AsTeSe2 [P1, No. 1] | vdW-DF-cx | density: 5.28 g/cc | decomposition energy ΔEd (compound minus competing phases): 110 meV/atom
strontium lithium nitridoaluminate (LiSrAl3N4) [P-1, No. 2] | DFT-r2SCAN | magnetic moment per atom: 0.00 μ_B/atom
In2RhBa [Cmcm, No. 63] | DFT-r2SCAN | shear modulus G: 25 GPa | modulus of elasticity: 64 GPa
RuMgB [Fddd, No. 70] | r2SCAN+rVV10 | density: 5.81 g/cc | decomposition energy ΔEd (compound minus competing phases): 39 meV/atom | cohesive energy: 5.19 eV per atom | density of states at the Fermi energy: 0.22 per eV per atom